DFT results

- (0001) face of ruthenium with 25% of its hcp hollows filled by oxygen in a 2×2 superstructure, surface Ru atom (bonded to O, H and 9 Ru; 1.2 Å below the adsorbate-free surface's top heavy atom; one of 3 alike) beside intact adsorbed SiH(NMe2)3, θ = 0.99 nm⁻²: r2SCAN on r2SCAN+rVV10 geometries (remark: at best metastable, as a reacted form is lower) Bader charge on Ru in the ground state 0.24 e, net Bader charge of the core-ionized ruthenium atom, core-hole charge included -0.07 e